DFT results

At the r²SCAN+SOC level, a neutral Cu vacancy defect (Vac_Cu) in hexagonal BaPd2Cu3 in No. 191 (supercell size: 36 atoms) shows an average DOS within approximately ±0.4 eV of the Fermi level of 0.297 states/eV per atom. At the r2SCAN level, the (110) tetragonal Ti2Al3 surface in No. 83 (8.9 Å thick) shows a surface energy σ of 2.38 J m⁻². According to MACE-MPA-0 (machine-learned potential), W substituting for Mn (next to 7 Al and 5 Mn) in γ2-Mn5Al8 in R3m (1 in 10) has a substitution energy E_sub of 0.50 eV. At the PBEsol level, a Fe substitutional on Ti (Fe_Ti) in trigonal HfTiInN in No. 164 (1 out of 8) shows a substitution energy E_sub of 2.62 eV. At the PBEsol level, tetragonal NbMo2CrN2 in No. 99 shows an average volume per atom of 11.6 A^3/atom. At the r2SCAN level, a Br substitutional on Se (Br_Se) in rhombohedral InSbSe2 in No. 166 (1 out of 14) shows a substitution energy E_sub of 0.11 eV. At the r2SCAN level, a Si substitutional on As (Si_As) in a sheet of InAsS3 (1 out of 4) (remark: doubtful) shows a work function Φ of 5.16 eV. At the PBEsol level, the (10-10) hexagonal Y3Cu2In3 surface in No. 189 (6.5 Å thick) shows a work function Φ of 3.33 eV. At the PBEsol level, the (100) monoclinic Sr2ZnPAs surface in No. 11 (7.0 Å thick) shows a surface energy σ of 0.38 J m⁻². At the r2SCAN level, the (001) tetragonal ScPd4As2 surface in No. 136 (6.0 Å thick) shows a work function Φ of 4.38 eV. According to HSE06, K substituting for Sr in Sr3Pt in P312 (1 in 18) has a substitution energy E_sub of 0.94 eV. According to HISS, a (110) film of HfTiMnRh (around 9 angstroms thick, outermost manganese swapped out for copper) has an average DOS within approximately ±0.2 eV of the Fermi level of 0.473 states/eV per atom. According to HSE06, Cl substituting for F (site 2 of 6) in Ba2TiOF6 in Cc (1 in 24) (remark: doubtful: it includes the strain energy of another functional's geometry) has a substitution energy E_sub of 2.80 eV. At the r²SCAN+SOC level, Sc5Bi4Se in I4/mmm shows an average DOS within approximately ±0.2 eV of the Fermi level of 0.312 states/eV per atom. According to PBEsol+DMFT, tetragonal Sc2HfNbGe2 in No. 115 has a largest local d moment surviving at long times in the paramagnet of 0.130 μB, a largest instantaneous d-electron local moment of 1.733 μB and a quasiparticle mass enhancement factor m*/mb of 1.032. According to PET-OMat-S (machine-learned potential), monoclinic AlGa5Si6P6 in No. 8 has a polycrystalline longitudinal elastic wave velocity vl of 6.807 km/s, a transverse elastic wave velocity in the polycrystal of 4.017 km/s and a Debye characteristic temperature from elastic data of 482.3 K.